Computed values

- SrRhZn in P6̄m2: HSEsol average volume per atom 22 Å³/atom
- ScPt₂Cd in I4̄m2: HSE06 DOS within ~0.2 eV of E_F 0.272 states/eV per atom, average electron speed at the Fermi level 6.962 10⁵ m/s
- In2STe2 in I41md: HSE06 average volume per atom 41 Å³/atom
- GaAsTe₂ in R3̄m: PBEsol incompressibility 49 GPa
- polar orthorhombic ZrO₂, (010) biaxial strain, ε = -1%: PBEsol minimum optical phonon frequency ω_min at the Γ point (imaginary modes negative) 126.8 cm-1, ε_∞ (isotropic average) 5.534, direction-averaged n(0) 2.352 [experiment: unstrained ZrO2 (phase not stated): electronic permittivity 4.84, refractive index 2.13]
- SnO2 in P3221: HSE06+BSE n at 589 nm including e–h interaction 2.096 [experiment: SnO2 (cassiterite, P42/mnm): refractive index 2.029 (single crystal, at 589 nm, mean of the principal indices)]
- BaSrPtCl in P2₁/m: r²SCAN ρ_calc 6.122 g/cm3, average nearest-neighbor distance ⟨d_NN⟩ 3.133 Å, lattice parameter a 6.268 Å, lattice constant b 4.522 Å, length of lattice vector c 8.840 Å, conventional-cell β 99.53 degrees
- Cs₂CuCl in Cmcm: PBEsol incompressibility 11 GPa
- LiHfRhGe in F4̄3m: HSE06 theoretical minimum direct band gap 2.484 eV
- Ti₃TaO in Pm3̄m: RPA@r2SCAN heat of formation -1.1 eV atom⁻¹
- Ag2SiS3 in Cmc21: PBEsol lattice parameter a 11.39 Å, lattice constant b 6.878 Å, length of lattice vector c 6.291 Å, ρ_calc 4.583 g/cm3, average nearest-neighbor distance ⟨d_NN⟩ 2.237 Å [experiment: Ag2SiS3 (monoclinic, P21/c): density 4.3988 g/cm³ (calculated from X-ray cell)]
- Hf₃Ru₂Ga in P4/mmm: PBEsol+DMFT highest long-lived on-site d-electron moment in the paramagnetic (PM) phase 0.119 Bohr magnetons, maximum instantaneous local moment of a d shell 1.484 Bohr magnetons, m*/m_band 1.094
- TaIrRhIn in I4̄m2: PBEsol (remark: doubtful) bare in-plane plasma frequency ω_p,ab 1.748 eV
- Ti₂AlN MAX phase, (0001) biaxial strain, ε = +0.5%: r²SCAN out-of-plane strain normal to (0001) -0.295 %
- Mo₄Sn₃PbO₁₆ in R3: LDA (remark: doubtful) electron effective mass m* 4.66 m_0
- LuZr₃N₄ in Pm3̄m: MACE-MPA-0 (machine-learned potential) minimum optical phonon frequency ω_min at the Γ point (imaginary modes negative) 152.6 cm-1